Simulation summary

At the transition-state theory on optB88-vdW//r2SCAN+rVV10 level, tetrakis(dimethylamido)hafnium adsorbed on a full inhibitor layer of 3-hexyne (bound by hexyne + H* → C6H11*; 3.1 per nm²) on O-terminated TiN(111) with 1 ML O on the sites of the next N layer and H on 1/3 of the O atoms (cell footprint 1.62 nm²) (remark: not checked against measurements; with estimated vibrations) shows a base-10 logarithm of the rate constant for desorption of the intact molecule in s⁻¹ at 150 °C of 9.7, a base-10 logarithm of the rate constant for desorption of the intact molecule in s⁻¹ at 250 °C of 11.5 and a base-10 logarithm of the rate constant for desorption of the intact molecule in s⁻¹ at 350 °C of 12.7.

At the transition-state theory on rev-vdW-DF2//r2SCAN+rVV10 level, the reaction O-H* + HfCp(NMe2)3 → O-Hf(C5H5)(NMe2)2* + HNMe2 (HfCp(NMe2)3 = (cyclopentadienyl)tris(dimethylamido)hafnium) at a full inhibitor layer of 1-hexyne (bound by BuCCH + OH* → C6H9* + H2O; 5.0 per nm²) on amorphous HfO2 with 6.7 OH/nm² (1.19 nm² surface unit cell, gas-phase pressure of 10 Pa) (remark: not checked against measurements; from a constrained structure, not a true saddle; one patch of a glass that a learned potential made; with estimated vibrations) shows an Arrhenius parameter Ea for the rate constant from the adsorbed state at 250 °C of 8.05 eV, a log10(k/s⁻¹) from the adsorbed state at 250 °C of -69.5 and a log10 of the reaction probability at 250 °C of -82.5.